r²SCAN run on Co4N (space group Pm-3m), Co and N on each other's sites, charge: 0 (remark: ends as another defect, in which an exchanged atom lies far from the site that it was given) finished: energy required to interchange two atoms on nearby lattice sites = 5.21 eV
r²SCAN run on monoclinic MoGd2O6, (010) face, outermost layer 2 O, subsurface 2 O, 2 O and 3 Gd, from the bulk band edges finished: E_vac − E_VBM = 6.94 eV
r²SCAN with HSE06 band edges run on K3(SeO4)F (space group I4/mcm), F on O's site finished: zero-phonon line (ZPL) for hole capture at q = -1 = 3.16 eV, relaxation energy for hole capture in charge state -1 = 1.40 eV, mean phonon energy E_ph for capture of a hole by the -1 charge state = 44 meV, lower-bound Huang-Rhys factor for capture of a hole by the defect with charge -1 = 32.0, crossing-point barrier for nonradiative multiphonon hole capture by the center in charge state -1 = 0.55 eV, free-to-bound emission peak (radiative hole capture, initial q = -1) = 1.76 eV
r²SCAN run on YOF (space group No. 62), (100) face, outermost layer F, subsurface Y finished: surface LUMO depth below the bulk conduction band minimum = 0.25 eV, mean in-plane tensile surface stress = 0.8 N/m
r²SCAN run on Ga3Au2PdMg3 (space group No. 189), (11-20) face, outermost layer 2 Ga, subsurface PdAu2 finished: WF = 4.27 eV
r²SCAN+rVV10 with HSE06 band edges run on LaSrSbTe (space group No. 160), C(Sb) defect (remark: further charges may be stable) finished: (1−/0) acceptor level above the valence band = 0.15 eV, (1−/0) acceptor level below the conduction band = 0.76 eV
r²SCAN run on Sr5Sn3 (space group I4/mcm), (112) surface, ending in Sr over 2 Sr finished: WF = 2.66 eV
r²SCAN run on beta-Ga2O3, (20-1) face, outermost layer Ga, subsurface O finished: γ_surf = 1.08 J m-2
r²SCAN with HSE06 band edges run on IrRhHf2As2 (space group No. 6), Te(As) defect, 1b position, fractional coordinates 0.12, 0.5, 0.88 finished: (0/1+) donor level above the valence band = 0.56 eV, (0/1+) donor level below the conduction band = 0.00 eV
r²SCAN run on Bi2NiZr6 (space group No. 189), (0001) face, outermost layer Zr3Bi2, subsurface Zr3Ni finished: WF = 3.88 eV
r²SCAN with HSE06 band edges run on 4H-SiC (space group No. 186), As(Si) defect, Wyck. 2a, frac. coords. 0 0 0 (remark: further charges may be stable) finished: (0/1+) donor level below the conduction band = 0.05 eV; vs experiment: SiC (4H, P63mc): defect level below the conduction band = 67 meV (for As, donor, hexagonal site, Hall effect)
r²SCAN+rVV10 run on NiSr2Ba (space group No. 63) finished: geometric thickness of one layer (without vdW radii) = 4.39 Å, d_interlayer (bulk) = 7.14 Å, minimum interatomic separation between neighbouring layers = 4.47 Å
r²SCAN run on CrCa3N3 (space group No. 63), (010) face, outermost layer Ca, subsurface Ca2N3 (remark: The ionisation energy lies outside the usual range, so it may be wrong) finished: displacement of surface calcium atoms away from the middle of the slab = 0.09 Å
HSE run on Na2AgAs (space group Cmcm), (001) surface, ending in half a plane of Na2As over Ag, from the bulk band edges finished: E_vac − E_VBM = 3.73 eV
r²SCAN with HSE06 band edges run on PdSe (space group No. 135), Br(Se) defect, Wyckoff 16i, x = 0.11, y = 0.82, z = 0.22, growth conditions giving the defect its lowest formation energy (remark: further charges may be stable) finished: formation energy in the +1 charge state with the Fermi level at the valence band maximum = 0.23 eV, formation energy in the 0 charge state with the Fermi level at the valence band maximum = 1.14 eV
r²SCAN+rVV10 with HSE06 band edges run on NdKS2 (space group No. 166), Pm(Nd) defect (remark: 4f levels left out) finished: (0/1+) donor level above the valence band = 0.04 eV, (0/1+) donor level below the conduction band = 3.09 eV